Simulation summary

- α-quartz SiO$_{2}$ (P3$_{2}$21), Zr–Zr defect pair (ZrSi–ZrSi), charge -1, spin 1/2, about C1 symmetry, nucleus: Zr with 4 O at 1.93 to 1.97 Å, part of the defect, 3.06 Å from the atom with the most spin: r²SCAN on HSE06 geometries (remark: not checked against measurements; a lower, rearranged state exists) quadrupole interaction constant eQV_zz/h for zirconium-91 38.5 MHz
- [NiF$_{4}$(H$_{2}$O)$_{2}$]⁻ + e⁻ ⇌ [NiF$_{4}$(H$_{2}$O)$_{2}$]²⁻ (aq): ωB97M-V/C-PCM//B3LYP-D4 with no outer waters and a literature proton hydration energy (remark: the same calculation in ωB97M-V/SMD missed its lab check; a species may have a lower form) E° vs SHE 1.56 V
- Si solute at the Σ11 (113)/[1-10] symmetrical tilt grain boundary of bcc W, one solute atom per 1.00 nm²: r²SCAN (remark: not checked against measurements) solute energy at the most stable free-surface site on either side of the fracture, relative to substitutional solution in bulk W (negative = segregates) -2.81 eV
- amorphous Ga-Zn oxide (Ga:Zn = 2:1), Zn atom (bonded to 4 O at 1.89 to 2.12 Å), defect-free, quenched sample 5: r²SCAN with semicore states (remark: such values missed their lab check; a learned potential made the glass) ⁶⁷Zn quadrupole coupling C_Q (eQV_zz/h) 25.4 MHz
- the reaction Mo(PF3)6* → Mo(PF3)5* + PF3* on Si-terminated Mo5Si3(110): harmonic transition-state theory on rev-vdW-DF2 (remark: this method missed its lab check on barriers) log10 of the rate constant of the forward reaction in s⁻¹ at 200 °C -0.8, log10 of the rate constant of the forward reaction in s⁻¹ at 300 °C 1.7, log10 of the rate constant of the forward reaction in s⁻¹ at 400 °C 3.4, common logarithm of the rate constant of the back reaction in s⁻¹ per site, at 300 °C and unit coverages -4.8, reactive sticking coefficient at 300 °C (log10) -12.2
- interstitial C at the coincidence interface of Al-terminated θ-CuAl2(001) with TiN(001), one solute atom per 0.72 nm², matched at 1:4 surface cells, rotated by 0°, TiN strained by 0.3% and 0.3%: r²SCAN (remark: this method missed its lab check; an idealized interface, with no sites tried inside the TiN) free-surface minus interface segregation energy per solute atom (Rice-Wang, negative = embrittling), with the solute on the CuAl$_{2}$ fracture surface 0.07 eV, solute effect on work of separation, ΔW$_{sep}$ per unit area, solute on the CuAl$_{2}$ cleavage surface 0.02 J/m^2
- 4H-SiC(000-1):H (1 ML H on the top C layer) after substitution of 6.1 H nm⁻² by Cl, 0.98 nm² cell: RPBE//r²SCAN+rVV10 (remark: on the hexagonally stacked one of this polytype's two terraces; r2SCAN+rVV10 missed its lab check on level shifts) vacuum level shift relative to the unmodified surface, referenced to the electrostatic potential deep in the slab 1.88 eV
- ordered Hf$_{0.5}$Zr$_{0.5}$O$_{2}$ (Pc), Y–H defect pair (Y$_{\mathrm{Hf}}$–H$_{\mathrm{i}}$), polar orthorhombic phase, Hf and Zr in alternate (001) planes, charge -1, spin 1/2, about C1 symmetry, nucleus: O with 2 Zr at 2.11 to 2.30 Å and 2 Hf at 2.13 to 2.20 Å, 2.3 Å from the atom with the most spin: PBEsol on HSE06 geometries (remark: this charge is never the stable one) ¹⁷O Fermi contact term -5.62 MHz, ¹⁷O anisotropic HFCC A$_{aniso}$ (A∥ = A$_{iso}$ + 2A_aniso) -2.93 MHz, ¹⁷O nuclear quadrupole coupling e²Qq/h -1.17 MHz, net spin within the atom's Voronoi cell 0.030 electrons
- hydroxylated m-HfO$_{2}$(-111) (2.3 terminal OH and 2.3 μ-OH per nm²), band of the O-H stretch of hydrogen-bonded OH bonded to two Hf (the higher in wavenumber of 2 such; one mode per cell) at the reacting site after the step O-H* + O-Hf(OH)3* → (O)2Hf(OH)2* + H2O (earlier: HfCl4 binds at O-H and loses Cl as HCl, then H2O replaces the grafted group's Cl with OH, releasing HCl (three times)), 1.3 nm² cell: r²SCAN+rVV10 (remark: such values missed their lab check in r2SCAN+rVV10; the product may have lower forms; rough for a hydrogen-bonded group) 0→1 transition wavenumber (Morse oscillator estimate) 3442 cm^-1
- a single Na adatom on bare RuAl(110): transition-state theory on r²SCAN+rVV10 with rev-vdW-DF2's prefactor (remark: this method missed its lab check on barriers; the program warned about an electronic state; the slab's magnetism may be an artefact; only a scale, as the barrier is under 3 kT) hop frequency per pathway in the second easiest direction at 250 °C 1e+11 s⁻¹, hop frequency per pathway in the second easiest direction at 400 °C 1.9e+11 s⁻¹
- bare Si(111), with adatoms and rest atoms (2×2), etch step CF4(g) → CF3 (on 1 Si) + F (on 1 Si), with the surface's Si-Si parted (CF4 breaking its C-F bond), 1.54 nm² cell: r²SCAN+rVV10 r(F-C) at the TS, bond broken 1.71 Å, lower bound on the imaginary frequency of the transition state 679 cm^-1
- hydroxylated monoclinic ZrO2(-111), with 4.5 bridging OH per nm², F atom (bonded to C, and to Zr of the surface) of intact adsorbed CHF3, coverage 0.75 per nm²: PBEsol ΔSCF on r²SCAN+rVV10 geometries (remark: its lab check passed, but had no case like this) F 1s core-level binding energy (CLBE, from the surface's pre-adsorption vacuum level, aligned to one measured peak) 693.18 eV
- amorphous In-Ga-Zn oxide (In:Ga:Zn = 4:1:1), O atom (bonded to 4 In; to 3 In without the defect; 3.70 Å from the defect) at an O vacancy (charge +2; the missing O was bonded to 2 In and 1 Zn; nearest metals Zn at 1.9 Å, In at 1.9 Å, In at 2.3 Å, In at 3.1 Å and In at 3.2 Å): r²SCAN (remark: such values missed their lab check; a learned potential made the glass) nuclear quadrupole coupling constant C_Q of ¹⁷O 2.19 MHz, quadrupole asymmetry parameter η 0.66
- the reaction CH3CH2I* → C2H5* + I* on Mo(110) precovered with 1.7 C6H6 per nm², 1.75 nm² cell: harmonic transition-state theory on RPBE//rev-vdW-DF2 (remark: any barrier to entering the layer is left out; further bonds break past the saddle) log10 of the reactive sticking probability at 300 °C, assuming no blocking by the layer -2.6
- Mo$_{2}$C (Pbcn), vacancy-mediated migration of Mn, on Mo's site, paired with a vacancy of Mo, axes a < c < b, rich limits set by the pure elements or spontaneous vacancies, ignoring other compounds: PBEsol on r²SCAN geometries (remark: the same calculation in r2SCAN missed its lab check; a lower path may be missing; diffusion in real samples may be far faster) Mo-rich activation energy for diffusion via equilibrium vacancies 5.51 eV, C-rich activation energy for diffusion via equilibrium vacancies 5.21 eV
- amorphous In-Ga oxide (In:Ga = 3:1), In atom (bonded to 6 O at 2.15 to 2.24 Å), defect-free, quenched sample 6: r²SCAN with semicore states (remark: such values missed their lab check, which had only other elements; a learned potential made the glass) ¹¹⁵In C_Q 146 MHz
- reaction Ir(C2H4)2(Cp)* → Ir(C2H4)(Cp)* + C2H4* on Ir(211) precovered with 7.7 NH per nm², 1.82 nm² cell: rev-vdW-DF2 (remark: this method missed its lab check on clean surfaces' barriers; the barrier may be too high, as the path starts above the reactants' lowest state; the clean surface was searched harder than the layer; DFT didn't follow the whole path; the clean surface's value is doubtful) transition-state energy relative to that on the clean surface, both referenced to the gas phase 4.05 eV
- Hf0.5Zr0.5O2/SiO2 on Si(001), Zr atom (bonded to 6 O at 1.98 to 2.30 Å; 2.4 Å from the defect's centre; 3.2 Å into the amorphous Hf0.5Zr0.5O2 from the SiO2/Hf0.5Zr0.5O2 interface nearest the channel's lower face) at an O vacancy (charge +2; 0.9 Å into the amorphous Hf0.5Zr0.5O2 from the SiO2/Hf0.5Zr0.5O2 interface nearest the channel's lower face) in a stack: HSE06 ΔSCF (remark: atoms' shifts narrowly missed their lab check; one small model of the interface; includes a wider rearrangement of the stack; atoms move off their sites; a final state kept from drawing electrons into an empty level) E$_{B}$ − ⟨E$_{B}$⟩ for Zr 3d (average taken inside the amorphous Hf$_{0.5}$Zr$_{0.5}$O$_{2}$ without the defect) 0.28 eV
- an extra P atom in amorphous Mo2C, relaxed from the largest voids, mean over sites: r²SCAN (remark: a learned potential made the glass) P Bader charge in the transition state for the lowest-barrier migration hop -0.72 e, volume enclosed by the zero-flux surfaces around P at the lowest-barrier hop's saddle point 14.7 Å^3, μ(P) at the saddle point, lowest-barrier hop 0 μB, first-neighbor distance of P at the saddle of the hop with the lowest activation energy 2.12 Å
- clean (10-10) surface of AlN, C atom (bonded to H and 2 C; C-C 1.39 to 1.40 Å) of adsorbed HfCp(NMe2)3 (with a ligand detached from its metal), coverage 0.59 per nm²: r²SCAN ΔSCF on r²SCAN+rVV10 geometries (remark: not checked against measurements; partly dissociated, with a bond stretched by over 18%; at best metastable, as a reacted form is lower) BE(C 1s) − BE(C 1s of C bonded to H, 2 C and Hf in gaseous HfCp(NMe2)3) -0.72 eV, initial-state part of the C 1s shift (relative to C bonded to H, 2 C and Hf in gaseous HfCp(NMe2)3) 0.29 eV, screening contribution to the C 1s CLS vs. C bonded to H, 2 C and Hf in gas-phase CpHf(NMe2)3 -1.01 eV
- saddle point for the gas-phase SiH(CH$_{3}$)$_{3}$ + CH$_{3}$CH$_{2}$OH → Si(CH$_{3}$)$_{3}$(OCH$_{2}$CH$_{3}$) + H$_{2}$ protonolysis reaction, singlet path: ωB97X-D3(BJ) d(Si–H) of the breaking bond 1.80 Å, MBO of the breaking Si–H bond 0.57, d(H–O) of the breaking bond 1.08 Å, MBO of the breaking H–O bond 0.59, incipient Si–O bond distance 1.92 Å, Si–O Mayer bond order (forming bond) 0.56
- Al interfacial diffusion along the coincidence boundary between Ir(111) and 3C-SiC(111) terminated by Si, matched at 4:3 surface cells, rotated by 30°, SiC strained by 1.9% and 1.9%: RPBE (remark: the same calculation in r2SCAN missed its lab check; an idealized interface) diffusion barrier of the Al_IrV_Ir pair along [-101] 2.56 eV, diffusion barrier of the Al_IrV_Ir pair along [1-21] 2.56 eV
- amorphous WO$_{3}$ network, reaction W-O + H2S → W-SH + H-O of one molecule with one W-O bond, at one 1.81 Å bond picked as typical, with the attacked W bonded to 4 O, and the leaving O to 2 W at an angle of 124° to the bond: r²SCAN on r²SCAN+rVV10 geometries (remark: not checked against measurements; a learned potential made the glass; its cells are open ones, with large voids; the search is unsure in glasses with a metal) reactant complex energy with respect to the isolated molecule and the empty glass -0.27 eV
- V$_{2}$N (P-31m), vacancy-mediated migration of Ti, on V's site, paired with a vacancy of V: optB86b-vdW on r²SCAN geometries (remark: the same calculation in r2SCAN missed its lab check; a lower path may be missing) extrinsic diffusion activation energy (fixed vacancy concentration) 2.53 eV